{"compound": "Zr5In3", "system": "(110)-cut slab, ~8 Å slab cut parallel to {101} of the tetragonal parent structure, with Ga occupying the outermost In sites", "method": "PBEsol", "vacuum work function [eV]": 4.05}
{"compound": "PdCuZnAl", "space_group": "F-43m, no. 216", "system": "(110)-oriented surface, 10.6 Å thick film", "method": "BEEF-vdW", "vacuum work function [eV]": 4.91}
{"compound": "Mg3Y3Ir2Au", "space_group": "P-62m, no. 189", "system": "(10-10)-oriented surface, 12.7 Å thick film", "method": "PBEsol", "vacuum work function [eV]": 3.04}
{"compound": "RuN2 (ruthenium dinitride)", "space_group": "Pnnm, no. 58", "system": "(001)-oriented surface, 5.3 Å thick film", "method": "r²SCAN+SOC", "vacuum work function [eV]": 3.70}